DFT results

Sn₂Ag₂Ba₃ in C2/m, monoclinic, (010) surface plane, 4.9-Å-thick slab by MACE-MPA-0 (machine-learned potential) -> surface energy 0.47 J m-2
GaBiO₃ in P2₁/c, monoclinic, (001) surface plane, 15.1-Å-thick slab by vdW-DF-C09 (remark: doubtful: it includes the strain energy of another functional's geometry) -> surface energy 0.61 J m-2
orthorhombic perovskite NbSrO₃, (001) surface plane, 5.7-Å-thick slab by HSE (remark: doubtful: it includes the strain energy of another functional's geometry) -> surface energy 1.17 J m-2
BaAsF in Cmcm, (001) surface, 8.7 Å film by r²SCAN -> surface energy 0.44 J m-2
AlZn₃ in R3̄m, rhombohedral, (112̄0) surface plane, 4.2-Å-thick slab by SevenNet-0 (machine-learned potential) -> surface energy 0.83 J m-2
Pd₃Mo₂ in I4/mmm, tetragonal, (101) surface plane, 8.1-Å-thick slab by DFT-LDA (remark: doubtful: it includes the strain energy of another functional's geometry) -> surface energy 2.98 J m-2
TaZr₃C₂N₂ in R3̄m, rhombohedral, (112̄0) surface plane, 4.8-Å-thick slab by GGA-PBEsol -> surface energy 3.37 J m-2
MoTi₄N₄ in I4/m, tetragonal, (100) surface plane, 13.2-Å-thick slab by PET-MAD-S 1.6 (machine-learned potential) -> surface energy 2.50 J m-2